We ran r²SCAN on Mo diffusion along the Σ7 (21-30)[0001] symmetric tilt grain boundary in hcp Ru (remark: this method missed its lab check; may depend on the cell's width) and found that its migration energy of the Mo interstitial or interstitialcy along [0001] is 1.27 eV and its migration energy of the Mo interstitial or interstitialcy along [4-510] is 3.69 eV.